First-principles data

Compound, Space group, Method, Calculated band gap [eV]
C14H16O, "P-1, No. 2", r2SCAN+rVV10, 3.19